Formula  Symmetry  Method  Result
ScTa$_4$C$_5$  I4/m, #87  r²SCAN  shear modulus of elasticity 227 GPa; elastic modulus 547 GPa
Ti$_3$Re$_{23}$Si$_3$  Cm, #8  r²SCAN  heat of formation -0.21 eV per atom